First-principles data

Y₅PtAu₄ (P4/mmm, #123), (110) slab, 5.0 Å thick layer | HSE06 (remark: doubtful: it includes the strain energy of another functional's geometry) | surface energy 1.03 J/m^2
Au₂Zn₃ (P3̄m1, #164), (112̄0) slab, 8.6 Å thick layer | PBEsol+D3(BJ) (remark: doubtful: it includes the strain energy of another functional's geometry) | surface energy 1.48 J/m^2
MgCd₂Te₃ (Cc, #9), (010) slab, 6.9 Å thick layer | r²SCAN | surface energy 0.34 J/m^2
ordered Mg₀.₅Cd₀.₅S₀.₅Se₀.₅ (Cm, #8), (010) slab, 10.4 Å thick layer | PBEsol | surface energy 0.42 J/m^2
Ni5Al3 (Pbam), (100) surface, 9.9 Å film | r²SCAN-L (remark: doubtful: it includes the strain energy of another functional's geometry) | surface energy 2.18 J/m^2
ZrIr₂Zn (Fm3̄m, #225), (110) slab, 8.9 Å thick layer | r²SCAN-L (remark: doubtful: it includes the strain energy of another functional's geometry) | surface energy 1.85 J/m^2
Y₃CBi (P4/mbm, #127), (100) slab, 3.4 Å thick layer | PET-OMAD-S (machine-learned potential) (remark: doubtful) | surface energy 1.09 J/m^2
ordered Ba₀.₅Sr₀.₅WO₄ (I4̄m2, #119), (100) slab, 3.9 Å thick layer | HISS+SOC (remark: doubtful: it includes the strain energy of another functional's geometry) | surface energy 0.33 J/m^2